With HSE06, we obtain for Sr<sub>2</sub>Pd<sub>2</sub>SbAs (space group C2/m) an energy relative to the composition-weighted average of SrPdSb and SrPdAs in their P63/mmc forms of 5.595 meV/atom.